{"formula": "Cr3O4", "sg": "Fd-3m", "case": "pressurized to 8 GPa", "xc": "PBEsol", "mean atomic volume [Å^3/atom]": 10}